* zinc substituting for aluminum near the interface of amorphous Al2O3 on amorphous InGaZnO4, 5.0 Å into the amorphous Al2O3 from interface 1, at a site bonded to 5 O: HISS (remark: one site in one model; not converged with the cell's size; the same calculation in HSE06 missed its lab check) (0/-1) charge transition level above the a-InGaZnO4 VBM 2.38 eV